DFT results

Calculations on the (101) facet of tetragonal Zr2N2O (I4/mmm) (3.8 Å slab) with HISS yield a calculated band gap Eg of 4.50 eV. Calculations on the (110) facet of tetragonal Zr2MnCu (P4/mmm) (4.5 Å slab) with r²SCAN yield a N(E) within ~0.2 eV of EF of 0.961 states/eV per atom, a spin polarization near the Fermi level of -9.11 % and a maximum local spin moment of 3.216 μ_B. With GGA-PBEsol, we obtain for the (100) facet of tetragonal Ni4Zn (I4/m) (8.3 Å slab) a magnetic moment of 0.37 Bohr magnetons per atom. Calculations on neutral O_i in trigonal Li14P2N6O3 (P-3) (25-site supercell, all Δμ = 0 relative to the elemental phases) with PBEsol+D3(BJ) (remark: doubtful: it includes the strain energy of another functional's geometry) yield an E_form of -0.91 eV. With HSE, we obtain for the (100) facet of monoclinic Ni2Ge3O8 (C2/m) (4.7 Å slab) a nearest-neighbor distance averaged over all atoms of 1.867 Å, a z_max − z_min of the slab's atomic positions of 3.205 Å and a minimum atomic pair distance r_min of 1.857 Å. With GGA-PBEsol, we obtain for Zn substituting for Al (site 1 of 3) in GaAl3Sb4 (Cc) (1 in 12) a substitutional energy of 0.54 eV. With optB88-vdW, we obtain for neutral Hf_Al in tetragonal HfPd5Al (P4/mmm) (56-atom simulation cell) a N(E) within ~0.4 eV of EF of 0.191 states/eV per atom. Calculations on the (001) facet of orthorhombic Co2C (Pnnm) (4.3 Å slab) with GGA-PBEsol yield an electron work function of 5.04 eV. Calculations on neutral V_Ge (site 1 of 2) in hexagonal Ge3SiC4 (P-6m2) (32-site supercell, all Δμ = 0 relative to the elemental phases) with MACE-MPA-0+D3(BJ) (machine-learned potential) yield an E_form of 4.39 eV. Calculations on Sr3FeSn2O9 (P-3m1) with GGA-PBEsol yield a N(E) within ~0.4 eV of EF of 0.275 states/eV per atom, a spin polarization near the Fermi level of -35.65 % and a maximum local spin moment of 3.110 μ_B. With r²SCAN, we obtain for Na substituting for Ba (site 2 of 3) in Ba4Ta2O9 (P63/m) (1 in 8) a substitutional energy of 3.88 eV. Calculations on neutral Al_As in tetragonal AlB4N4As (I-4m2) (50-site supercell, all Δμ = 0 relative to the elemental phases) with LAK (remark: doubtful: it includes the strain energy of another functional's geometry) yield an E_form of 0.63 eV. Calculations on a neutral Cu interstitial in RbLuO2 (P63/mmc) (32-atom cell) with HSE yield a calculated maximum gap around the Fermi energy of 3.858 eV and a calculated HOMO-LUMO gap of 0.000 eV. Calculations on the (100) facet of tetragonal LaCo2B2 (I4/mmm) (7.1 Å slab) with DFT-LDA yield a surface energy of 2.62 J m-2. Calculations on Sn_Ga (site 1 of 3) in trigonal GaAlAs2 (P3m1) (1 of 12 replaced) with MACE-MPA-0+D3(BJ) (machine-learned potential) yield a substitutional energy of 0.68 eV. With r²SCAN, we obtain for Ti substituting for Co in Co3Si (P63/mmc) (1 in 18) a substitutional energy of -1.04 eV. With HSE12, we obtain for a sheet of NiO2 (R-3m) (1 layer) a calculated band gap Eg of 3.56 eV. Calculations on Ca_Mg in tetragonal MgCe2Cu2 (P4/mbm) (1 of 6 replaced) with GGA-PBEsol yield a length of lattice vector a of 7.771 Å, a unit-cell parameter c of 3.585 Å, a mean dopant–neighbour distance over the 14 closest atoms of 3.389 Å and a relative variation of the volume per atom of 1.272 %. Calculations on monoclinic Ti2BiSb (P21) with DFT-LDA (remark: doubtful: it includes the strain energy of another functional's geometry) yield a ΔEf of -0.37 eV atom⁻¹. Calculations on orthorhombic VPt2Ni (F222) with HSE yield a calculated band gap Eg of 0.00 eV. Calculations on monoclinic Mg2Cd4SSe5 (Pm) with HSE yield a calculated maximum gap around the Fermi energy of 2.093 eV and a calculated HOMO-LUMO gap of 2.093 eV. With DFT-LDA, we obtain for the (11-20) surface of HgZn3S4 (P3m1) (7.7 Å film) a VBM depth below vacuum of 6.11 eV. With r²SCAN-L, we obtain for 6R-CaSi2 (R-3m) a N(E) within ~0.2 eV of EF of 0.152 states/eV per atom. With HSE, we obtain for the (100) facet of tetragonal Tl2ZnF4 (I4/mmm) (6.2 Å slab) a surface energy of 0.30 J m-2.